DFT results

r2SCAN meta-GGA predicts that a Cd-on-Ag substitution (Cd_Ag) (9-fold site) in α-AgMgSb (substituted fraction x = 1/8) (remark: doubtful: the cells may differ in a second way, such as a distortion that only some of them made, so their differences needn't come from the stated change) has a lattice constant a of 9.085 Å, a lattice constant c of 13.33 Å and a mean distance from the doped site to its 9 nearest neighbours of 3.040 Å.
r2SCAN meta-GGA predicts that In5ScCN5 [P1] (dopants far apart) has a lattice constant a of 6.719 Å, a lattice constant b of 6.719 Å, a lattice constant c of 9.482 Å and a shortest distance between the two C atoms of 5.019 Å.
r²SCAN+D3(BJ) gives TaSnSe4 [C2/m] a lattice constant a of 13.82 Å, a lattice constant b of 3.666 Å, a lattice constant c of 6.740 Å, a density of 6.828 g/cm³, a mean distance to the nearest neighbour of 2.613 Å and a β of the conventional cell of 118.7 °.
r2SCAN meta-GGA predicts that ZnPd6Ta [P4/mmm] has a lattice constant a of 3.923 Å and a lattice constant c of 7.733 Å.
r2SCAN meta-GGA gives ZrHfGe2As2 [P4mm] a lattice constant a of 3.672 Å and a lattice constant c of 8.319 Å.
r2SCAN meta-GGA predicts that an Y-on-Ca substitution (Y_Ca) in davemaoite (CaSiO3) [Pm-3m] (x_Y = 25%) (remark: doubtful: the cell's symmetry or starting geometry may have kept it from a lower structure) has a lattice constant a of 3.603 Å, a mean distance from the doped site to its 12 nearest neighbours of 2.529 Å and a change in volume per atom of 2.733 %.
r2SCAN meta-GGA gives Ti2MoSb [P4/mmm] a lattice constant a of 3.443 Å and a lattice constant c of 5.826 Å.
r2SCAN meta-GGA predicts that InLa2MgN [P4/mmm] has a lattice constant a of 5.158 Å and a lattice constant c of 4.514 Å.
r2SCAN meta-GGA predicts that an Al-on-Zn substitution (Al_Zn) in ZnCoSr3O6 [R-3c] (substituted fraction x = 1/4) has a lattice constant a of 9.512 Å, a lattice constant c of 10.70 Å, a mean distance from the doped site to its 6 nearest neighbours of 1.984 Å and a change in volume per atom of -0.790 %.
r2SCAN meta-GGA predicts that a Mg-on-Pb substitution (Mg_Pb) in Pb3Th5 [P63/mcm] (substituted fraction x = 1/12) has a lattice constant a of 9.546 Å, a lattice constant c of 6.511 Å, a mean distance from the doped site to its 11 nearest neighbours of 3.452 Å and a change in volume per atom of -0.261 %.
DFT (PBEsol) gives Sn6Fe6Sc [P6/mmm] a lattice constant a of 5.281 Å and a lattice constant c of 8.745 Å.
HSE06 hybrid DFT gives In substituting for Ag in Ag2O3 [Fdd2] (12.5% In) a lattice constant a of 10.51 Å, a lattice constant b of 12.79 Å, a lattice constant c of 3.798 Å, a mean distance from the doped site to its 4 nearest neighbours of 2.151 Å and a change in volume per atom of 0.493 %.